Simulation summary

HSE06 hybrid DFT predicts that a substitutional Hf impurity at the Mo site in 2H-MoTe₂ has a maximum stable charge state, q_max of 0.00 e and a lowest stable charge state of -2 e.
one-shot HSE06 on r2SCAN+rVV10 orbitals and geometries predicts that a free-standing (101) film of 8 cation layers cut from polar orthorhombic (Pca21) HfO2 (polar axis c, at -3% biaxial strain, bare, faces named by its polarization as cut) (remark: not checked against measurements; the film left that phase as it relaxed, and what it became depends on the search; the k-mesh can miss a band edge) has an IP of the P+ surface of 6.61 eV, an ionisation energy at the polarisation's negative face of 6.61 eV, an electron affinity χ of the positively poled surface of 1.87 eV, an electron affinity (EA) on the face with negative polarisation charge of 1.87 eV and a calculated bandgap (counting any surface states) of 4.74 eV.
PBE0-D3(BJ)//ωB97X-D3(BJ) gives the gas-phase dissociative ionization e⁻ + ScMe2(OH) → ScMe(OH) + CH3⁺ + 2 e⁻ (remark: not checked against measurements) a 0 K thermochemical threshold energy of 12.81 eV.
rev-vdW-DF2 gives SiCl₃F adsorbed on the Si-terminated (101̄1) surface of hexagonal MoSi₂ (remark: this method missed its lab check) an adsorption energy ΔE_ads (exothermic negative) of -0.41 eV and a ΔEf [HF(g)/SiH₄(g)/HCl(g)/H₂(g) reference] of -4.05 eV.
B2GP-PLYP-D3(BJ)//ωB97X-D3(BJ) predicts that the gas-phase dissociative electron attachment e⁻ + Nb(NtBu)F3 → Nb(NtBu)F2 + F⁻ (remark: not checked against measurements) has a 0 K thermochemical threshold energy of 2.86 eV.
PBE0-D3(BJ)/SMD//B3LYP-D4 gives the aqueous cleavage of the B-O bond of BF2-OSi(OH)3 (a cluster model of borosilicate glass) by water (3 further explicit waters, in pure water, associative path) (remark: this method missed its lab check; no saddle was found, so a constrained structure stands in for it; in ωB97M-V/SMD it lies below a neighboring minimum, so is no barrier from that side) a Gibbs free energy of the first transition state (B-O bond formation) relative to the separated reactants at 25 °C of 5.0 kJ/mol.
r2SCAN meta-GGA gives F on O's site in amorphous Ga2O3 (at an O site originally bonded to Ga at 1.85 Å, Ga at 1.85 Å, Ga at 1.96 Å, Fermi level at the conduction band minimum, against ½F2 and ½O2) (remark: a learned potential made the glass; not checked against measurements; one site in one model; the ion has left its site, so it's more like an interstitial near a neutral vacancy) a formation energy in charge state -1 of -0.25 eV.
ωB97X-D3(BJ) predicts that gaseous TeH(OMe) (name: hydrido(methoxo)tellurium) has a Te(center)–H(ligand) distance of 1.661 angstrom, a Te–O distance of 1.951 angstrom and a H–Te–O angle of 95 °.
r2SCAN+rVV10 gives the reaction Mg* + F* + HCl(g) → MgCl* + HF(g) at a top Mg atom (originally bonded to 5 F) on MgF₂ surface with (110) orientation (1.58 nm² cell) (remark: not checked against measurements; a state may be metastable) an energy of reaction for ligand uptake of 0.85 eV.
r2SCAN ΔSCF gives an In atom (neighbours O at 2.07, 2.11, 2.14, 2.17 and 2.20 Å; nearest metal Zn at 3.06 Å; 2.31 Å from the defect) at an O vacancy (charge +2; the missing O was bonded to 2 In, 1 Ga and 1 Zn; nearest metals In at 2.3 Å, Zn at 2.4 Å, In at 2.5 Å, Ga at 2.8 Å and Zn at 3.3 Å) in InGaZnO₄ in the amorphous phase (remark: not checked against measurements; a learned potential made the glass; without the cell's charged background, about 0.2 eV higher per unit of positive charge) a core-electron binding energy shift ΔCEBE of In 3d from the In mean in the defect-free film of 0.50 eV.
rev-vdW-DF2 predicts that CF3COOH adsorbed on W(110), with half a layer of O in threefold hollows (2×1) (coverage 0.88 per nm², intact) has a shortest bond from adsorbate C to surface W of 2.22 angstrom.
r2SCAN-D4//ωB97X-D3(BJ) gives the gas-phase reaction RuCp2 + SiF(OSiH3)3 → RuCpF + Si(OSiH3)3(cyclo[CHCHCHCHCH]) (second reactant: a molecular model of a fluoride; surface modeled: silica) (remark: not checked against measurements) a TS enthalpy at 298 K relative to separated reactants (singlet pathway, step 1 of 2) of 210.6 kJ/mol.